Calculated properties

Compound	Symmetry	measured	Method	Remark	Enthalpy of formation [eV/atom]
MoO3	R-3c	MoO3 (molybdite, Pnma): formation enthalpy = -745.2 kJ/mol (298 K)	vdW-DF	doubtful: it includes the strain energy of another functional's geometry	-2.1
SrZn2P2	I4/mmm	-	DFT (PBEsol)	-	-0.6
Cu2ZnSnS2TeSe	Cm	-	DFT (r2SCAN)	-	-0.4
InAl4AsSb4	R3m	-	vdW-DF3-opt1	doubtful: it includes the strain energy of another functional's geometry	-0.2
CsRbK2Se2	P4mm	-	DFT-LDA	doubtful: it includes the strain energy of another functional's geometry	-1.1
Rb2LaBiTe4	P2/m	-	DFT (PBEsol)	-	-1.0
Sr3In4	Immm	-	hybrid DFT (HSE06)	-	-0.5
Mo6SiAs	Pm-3	-	r2SCAN-L	-	-0.1
LaCoSi	P4/nmm	-	SOGGA	-	-0.8
NbAu2Zn3	P4/mmm	-	PET-OMat-S (machine-learned potential)	-	-0.2
SrRuGa3	I4mm	-	AM05	-	-0.3
Ag4SiGeSe2S4	Cm	-	DFT (PBEsol)	-	-0.3
Fe5Sn	P-3m1	-	DFT-LDA	doubtful: it includes the strain energy of another functional's geometry	0.1
BiInO3	Cm	-	DFT (r2SCAN)	-	-1.5
ScTaN2O	Pmc21	-	DFT (PBEsol)	-	-1.9
TaCuGe	P63/mmc	-	DFT (r2SCAN)	-	0.0